{"formula": "monoclinic AgCsAsCl6", "sg": "C2, No. 5", "xc": "GGA-PBEsol", "ΔHf [eV per atom]": -0.92}